1. Mg5Se4S (space group Immm): DFT-HSE06 formation energy -1.43 eV/atom
2. Rb2SnAs2 (space group Ibam): r²SCAN+rVV10 formation energy -0.55 eV/atom
3. Sc6Se2S3 (space group C2/m, no. 12): DFT-PBEsol formation energy -1.72 eV/atom
4. B2 YCd: DFT-r2SCAN formation energy -0.40 eV/atom
5. NaGdI4 (space group P2/c): DFT-r2SCAN formation energy -1.55 eV/atom
6. YTa2N4 (space group Pnma, no. 62): DFT-r2SCAN formation energy -1.49 eV/atom
7. GeAs4Te8 (space group F-43m, no. 216): r²SCAN+rVV10 formation energy 0.03 eV/atom
8. BaMg5Ge2 (space group Immm, no. 71): DFT-r2SCAN formation energy -0.35 eV/atom
9. CdThMo3O12 (space group P63/m, no. 176): DFT-r2SCAN formation energy -2.43 eV/atom
10. VCr2C (space group Cmcm, no. 63): DFT-r2SCAN formation energy -0.10 eV/atom
11. HoMgNi (space group Cmcm, no. 63): DFT-r2SCAN formation energy -0.33 eV/atom
12. post-perovskite NaIrO3: DFT-r2SCAN formation energy -1.19 eV/atom